Calculated properties

Calculations on AuCs$_{2}$S$_{4}$Ta (space group Fddd, No. 70) with r2SCAN+rVV10 yield a heat of formation of -1.2 eV/atom. With r2SCAN, we obtain for Ni$_{4}$Pt$_{3}$ (space group R3, No. 146) a Fermi-level density of states of 1.13 per eV per atom.